{"compound": "strontium arsenide (Sr3As2)", "space_group": "Immm", "method": "DFT (PBEsol)", "energy relative to the P-3m1 phase [meV per atom]": 86.73}
{"compound": "Sn3Se2Te", "space_group": "Cmc2_1", "method": "DFT (LDA)", "remark": "doubtful: it includes the strain energy of another functional's geometry", "energy relative to the P-3m1 phase [meV per atom]": 151.9}
{"compound": "MoCoGaC", "space_group": "P6_3mc", "method": "DFT (LDA)", "remark": "doubtful: it includes the strain energy of another functional's geometry", "energy relative to the P-3m1 phase [meV per atom]": -12.46}
{"compound": "PdAuAl2", "space_group": "P4/mmm", "method": "WC", "remark": "doubtful: it includes the strain energy of another functional's geometry", "energy relative to the P-3m1 phase [meV per atom]": -89.40}
{"compound": "zinc diarsenide (ZnAs2)", "space_group": "I4_122", "method": "DFT (r2SCAN)", "energy relative to the P-3m1 phase [meV per atom]": -254.4}
{"compound": "nickel dioxide (NiO2)", "space_group": "I4_1/amd", "method": "HISS", "remark": "doubtful: it includes the strain energy of another functional's geometry", "energy relative to the P-3m1 phase [meV per atom]": 271.4}
{"compound": "NiAs-type MgTe", "space_group": "P63/mmc", "method": "RPA@r2SCAN", "energy relative to the P-3m1 phase [meV per atom]": -36.81}
{"compound": "Ge3Sn4", "space_group": "C2/m", "method": "TM", "remark": "doubtful: it includes the strain energy of another functional's geometry", "energy relative to the P-3m1 phase [meV per atom]": 9.41}
{"compound": "Au3In2", "space_group": "R-3m", "method": "RPA@r2SCAN", "energy relative to the P-3m1 phase [meV per atom]": 80.33}
{"compound": "Sc2CI2", "space_group": "R-3m", "system": "R-3m starting geometry", "method": "RPA@r2SCAN", "energy relative to the P-3m1 phase [meV per atom]": -6.30}
{"compound": "SbS", "space_group": "P63mc", "method": "r2SCAN+D3(BJ)", "energy relative to the P-3m1 phase [meV per atom]": 495.4}
{"compound": "Mg2Cu", "space_group": "Fm-3m", "method": "AM05", "remark": "doubtful: it includes the strain energy of another functional's geometry", "energy relative to the P-3m1 phase [meV per atom]": 8.09}
{"compound": "TiCuB", "space_group": "R3m", "method": "RPA@r2SCAN", "energy relative to the P-3m1 phase [meV per atom]": 0.65}